DFT results

Q: What does r²SCAN give for monoclinic Lu3O14Ta2Y3 (#5)?
A: The CBM effective mass is 1.21 m_e.

Task: estimate the HSE06 result for trigonal CdMgO6Zn4 (#143) (-1.5% equibiaxial strain in (0001)).
Answer: calculated electronic band gap 2.54 eV

Q: What does GFN1-xTB (tight binding) give for HfTiV2N4 (Pmm2) (-1.6% uniaxial strain along [001])?
A: The strain energy per atom is 1.133 meV/atom and the applied uniaxial stress (σ > 0 for tension) is -4.084 GPa.

Task: estimate the PBEsol+DMFT result for Fe2NiB (I-4).
Answer: maximum long-time d-shell magnetic moment in the paramagnetic phase 1.613 μB, highest instantaneous on-site magnetic moment of the d electrons 2.283 μB and mass enhancement m*/m 2.934

Task: estimate the HSE06 result for orthorhombic KNp2Te6 (#71) (+3% (001) biaxial strain, out-of-plane dimension fixed) (remark: doubtful: the k-points may have missed a band edge, or a crossing of bands).
Answer: net magnetic moment μ 0.78 μ_B/atom

Q: What does r²SCAN+D3(BJ) give for monoclinic C6H9GaF3NO (#14)?
A: The V/N is 9.5 Å3/atom.

Q: What does PBEsol give for KAg3ZrSe2S2 (Cmm2) (+2% biaxial strain in the (001) plane)?
A: The calculated min. direct gap is 1.660 eV.

Task: estimate the vdW-DF2 result for hexagonal CsPZn (#187) (-2.4% [1-100] uniaxial strain).
Answer: CBM effective mass 0.09 m_e

Task: estimate the r²SCAN result for monoclinic O5VW (#15).
Answer: density ρ 5.252 g/cm3, ⟨dNN⟩ 1.779 Å, lattice parameter a 7.668 Å, lattice constant b 7.921 Å, c-axis length 7.430 Å and angle β between the conventional lattice vectors a and c 118.1 deg

Task: estimate the r²SCAN+D4 result for C5H7N11O6 (P-1).
Answer: CBM effective mass 4.31 m_e

Task: estimate the HSE06 result for monoclinic ClCoF (#11) (++−− spin pattern).
Answer: calculated electronic band gap 3.90 eV

Task: estimate the r²SCAN-L result for TiAlMo5 (Fmm2) (at 6 GPa).
Answer: density of states within about 0.2 eV of the Fermi energy 0.713 states/eV per atom

Task: estimate the r²SCAN result for InNbO4 (P2/c) (+1% uniaxial strain along [010]).
Answer: strong-absorption edge at α = 10 × 10⁴ cm⁻¹ 4.201 eV, 589 nm reflectivity 15.62 %, n(589 nm) 2.307, k at 589 nm 0.000, n(193 nm) 1.930 and k at 193 nm 1.312

Q: What does r²SCAN+rVV10 give for rhombohedral AgCa2Co3 (#166)?
A: The ΔEf is 0.10 eV per atom.

Q: What does HSE06 give for monoclinic Br4Cl2CsLiTe (#5) (pressure: 4 GPa)?
A: The lattice parameter a is 6.366 Å, the lattice constant b is 12.12 Å, the c-axis length is 7.055 Å, the density ρ is 4.034 g/cm3, the ⟨dNN⟩ is 2.598 Å and the min. Cs–1NN distance is 3.139 Å.

Q: What does TASK give for rhombohedral Al4As4SZn (#160) (-3.6% equibiaxial strain in (0001))?
A: The calculated min. direct gap is 2.700 eV.

Q: What does HSE06+D3(BJ) give for triclinic C7H5NS5 (#2) (-0.5% [100] uniaxial strain)?
A: The calculated electronic band gap is 1.74 eV.

Q: What does PBEsol+DMFT give for Fe2CoAl2Ga2 (Fmmm)?
A: The maximum long-time d-shell magnetic moment in the paramagnetic phase is 0.296 μB, the highest instantaneous on-site magnetic moment of the d electrons is 1.686 μB and the mass enhancement m*/m is 1.421.

Task: estimate the PBEsol result for monoclinic ordered Mg0.5Zn0.5S0.5Se0.5 (#6) (+1.6% equibiaxial strain in (001)).
Answer: V/N 22.9 Å3/atom

Task: estimate the PBEsol result for trigonal ordered Mg0.25Hg0.75S0.25Se0.75 (#156).
Answer: calculated electronic band gap 0.00 eV

Q: What does PBEsol give for monoclinic CsNaS2Zn (#15) (-3% [100] uniaxial strain)?
A: The V/N is 25.6 Å3/atom.

Q: What does MS-B86bl give for V2CrCu (P4/mmm)?
A: The density of states within about 0.2 eV of the Fermi energy is 0.941 states/eV per atom and the average band velocity magnitude at EF is 2.514 10⁵ m/s.

Task: estimate the r²SCAN result for orthorhombic B3Ga4P7 (#44) (same cell size and shape as Al4B3P7).
Answer: CBM effective mass 0.33 m_e

Q: What does r²SCAN+D3(BJ) give for triclinic C18H14O2Se2 (#2)?
A: The V/N is 10.6 Å3/atom.